Computed values

## PbSb [P6/mmm]
r2SCAN+rVV10 results
average volume per atom: 30.0 Å³ per atom

## Y₅N₃P₂ [R3̄m]
PET-OMat-S (machine-learned potential) results
bulk elastic modulus: 118 GPa